- bare (0001) β-Si3N4, O atom (bonded to C and Si, and to Si of the surface; O-C 1.49 Å, O-Si 1.85 Å, O-surface Si 1.75 Å) of intact adsorbed Si(OEt)4, coverage 0.67 per nm²: r²SCAN+rVV10 (remark: the surface is metastable, as it has a lower form; partly dissociated, with a bond stretched by over 18%) vertical offset Δz from the highest non-H atom of the pre-adsorption surface 1.1 Å